Computed values

a single Mo adatom on Pt(111) under 1.5% of biaxial compression
functional: r2SCAN+rVV10
remark: the program warned about an electronic state
shortest distance to an Pt atom at the most stable adsorption site: 2.33 Å
perpendicular height over the clean surface's highest atom, in the most favorable site: 1.66 Å
Bader charge at the most stable site: 1.03 e
absolute Hirshfeld spin moment of the adatom at its most stable site: 0.00 Bohr magnetons
E(hcp) − E(fcc): 0.065 eV